tetragonal MgHgSi<sub>2</sub>P<sub>4</sub> (I-4) by GGA-PBEsol -> shear modulus (Hill average) 37.17 GPa, Young's modulus (Hill average) 96.68 GPa, elastic constant C11 119.8 GPa, elastic constant C12 61.76 GPa, elastic constant C13 65.71 GPa, elastic constant C33 102.4 GPa
orthorhombic Cs<sub>4</sub>CuAu<sub>2</sub>Ag (Pmm2) by MACE-MPA-0 (machine-learned potential) -> shear modulus (Hill average) 5.53 GPa, Young's modulus (Hill average) 14.38 GPa, highest zone-centre vibration of the computed cell 155.6 cm⁻¹, energy of mixing from Cs4Au3Ag and Cs4Cu3Ag in the Pmm2 structure -9.757 meV/atom, Poisson's ratio (Hill average) 0.301, longitudinal speed of sound in a polycrystal 1.921 km/s
BaAuMg2Si (I4mm) by PET-OMat-S (machine-learned potential) -> shear modulus (Hill average) 23.94 GPa, Young's modulus (Hill average) 61.31 GPa, elastic constant C11 83.43 GPa, elastic constant C12 21.39 GPa, elastic constant C13 35.96 GPa, elastic constant C33 65.44 GPa
tetragonal Ta<sub>3</sub>S<sub>2</sub> (I4/mmm) by HSE06+D3(BJ) -> shear modulus (Hill average) 107.7 GPa, Young's modulus (Hill average) 274.2 GPa, elastic constant C11 398.7 GPa, elastic constant C12 156.2 GPa, elastic constant C13 94.78 GPa, elastic constant C33 341.3 GPa
orthorhombic Ti<sub>2</sub>PdSi<sub>2</sub> (Immm) by PET-OMat-S (machine-learned potential) -> shear modulus (Hill average) 81.39 GPa, Young's modulus (Hill average) 206.9 GPa, Poisson's ratio (Hill average) 0.271, longitudinal speed of sound in a polycrystal 6.750 km/s, transverse speed of sound in a polycrystal 3.784 km/s, elastic Debye temperature 507.4 K
monoclinic SrGe<sub>4</sub>O<sub>9</sub> (C2) by MACE-MPA-0 (machine-learned potential) -> shear modulus (Hill average) 51.59 GPa, Young's modulus (Hill average) 134.7 GPa, Poisson's ratio (Hill average) 0.306, longitudinal speed of sound in a polycrystal 6.231 km/s, transverse speed of sound in a polycrystal 3.295 km/s, elastic Debye temperature 465.9 K
orthorhombic LaVO<sub>4</sub> (Pban) by r2SCAN meta-GGA -> shear modulus (Hill average) 54.27 GPa, Young's modulus (Hill average) 143.1 GPa, Poisson's ratio (Hill average) 0.318, longitudinal speed of sound in a polycrystal 6.223 km/s, transverse speed of sound in a polycrystal 3.213 km/s
tetragonal Y<sub>2</sub>Zr<sub>2</sub>Zn<sub>3</sub>Cd (I4mm) by PET-MAD-S 1.6 (machine-learned potential) -> shear modulus (Hill average) 22.50 GPa, Young's modulus (Hill average) 61.27 GPa, highest zone-centre vibration of the computed cell 182.7 cm⁻¹, energy of mixing from YZrZn2 and YZrCd2 in the P4/mmm structure 17.58 meV/atom, Poisson's ratio (Hill average) 0.362, longitudinal speed of sound in a polycrystal 3.991 km/s
RbK2NaI4 (P2/m) by PET-MAD-S 1.6 (machine-learned potential) -> shear modulus (Hill average) 7.28 GPa, Young's modulus (Hill average) 18.36 GPa, Poisson's ratio (Hill average) 0.261, longitudinal speed of sound in a polycrystal 2.594 km/s, transverse speed of sound in a polycrystal 1.474 km/s, elastic Debye temperature 139.2 K
tetragonal MgRuAs (P4/nmm) by MACE-MPA-0 (machine-learned potential) -> shear modulus (Hill average) 45.71 GPa, Young's modulus (Hill average) 119.2 GPa, elastic constant C11 168.5 GPa, elastic constant C12 67.19 GPa, elastic constant C13 67.47 GPa, elastic constant C33 171.2 GPa
Nb4CN3 (Cmm2) by PET-OMat-S (machine-learned potential) -> shear modulus (Hill average) 196.8 GPa, Young's modulus (Hill average) 483.9 GPa, Poisson's ratio (Hill average) 0.229, longitudinal speed of sound in a polycrystal 8.450 km/s, transverse speed of sound in a polycrystal 5.008 km/s, elastic Debye temperature 736.8 K
hexagonal TiVP (P-62m) by MACE-MPA-0 (machine-learned potential) -> shear modulus (Hill average) 116.8 GPa, Young's modulus (Hill average) 295.9 GPa, elastic constant C11 368.5 GPa, elastic constant C12 144.6 GPa, elastic constant C13 138.7 GPa, elastic constant C33 323.4 GPa